DFT results

hexagonal TaSi₂ (P6₂22), P bound to the Si vacancy, P coordinated by 5 Ta and 7 Si by r²SCAN (remark: not checked against measurements) -> binding energy of interstitial P to the vacancy (positive if they attract, without zero-point energy) 6.00 eV, binding energy of interstitial P to the vacancy (positive if they attract, with zero-point energy) 6.02 eV
VSi2 (P6222), P trapped at a vacancy of Si, P next to 5 V and 9 Si by RPBE on rescaled r2SCAN geometries (remark: not checked against measurements) -> binding energy of interstitial P to the vacancy (positive if they attract, without zero-point energy) 5.98 eV, binding energy of interstitial P to the vacancy (positive if they attract, with zero-point energy from r2SCAN) 6.01 eV